Calculated properties

Crystal & Symmetry & System & Method & IP [eV] \\
\hline
(001)-oriented MgBiO$_3$ surface & P2$_1$/c & outermost layer MgO, subsurface MgO, from the bulk band edges & r²SCAN & 6.08 \\
SrCaCoF7 & Pnma & (010) surface, ending in F over F and SrCaCoF3, from the bulk band edges & HSE06 & 9.87 \\